{"formula": "diamond-cubic germanium", "sg": "Fd3̄m", "case": "oxygen at an interstitial site complexed with a substitutional antimony atom, C1-symmetric configuration, charge +1, at the experimental lattice", "xc": "DFT-r2SCAN", "⟨d(O–Ge)⟩ (defect O, 2 neighbors, 64-site cell, 1 k-point) [angstrom]": 1.779, "total spin magnetic moment [μB]": 0}